With GGA-PBE, we obtain for β-PdCu(110) (8.5 Å slab) a work function of 5.04 eV.